First-principles data

Task: estimate the HSE06 + spin-orbit coupling result for Cu2CdGeSe2S2 [Fmm2].
Answer: undoped Seebeck coefficient α at 600 K (scattering rate ∝ DOS) -996 μV K⁻¹ and undoped Seebeck coefficient α at 900 K (scattering rate ∝ DOS) -657 μV K⁻¹

Q: What does r2SCAN + spin-orbit coupling give for Sr2GeN2 [Cmce] (remark: The undoped crystal's own electrons and holes change the coefficient by 10 μV/K or more up to 10²⁰ per cm³ at 300 K, up to 10²⁰ at 600 K and up to 10²⁰ at 900 K, and the second set's often at heavier doping and lower temperature too. Those values, of which some even have their sign reversed, hang on the overlap, and on giving electrons and holes the same relaxation time. r2SCAN can close a real gap. HSE06 gives these bands a gap of 0.01 eV)?
A: The undoped Seebeck coefficient α at 300 K (scattering rate ∝ DOS) is 3 μV K⁻¹.

Task: estimate the r2SCAN + spin-orbit coupling result for C8H6CdCl2N4 [Cmcm].
Answer: undoped Seebeck coefficient α at 900 K (scattering rate ∝ DOS) -751 μV K⁻¹

Q: What does HSE06 + spin-orbit coupling give for β-gallium monoselenide [P63/mmc]?
A: The undoped Seebeck coefficient α at 900 K (scattering rate ∝ DOS) is 308 μV K⁻¹.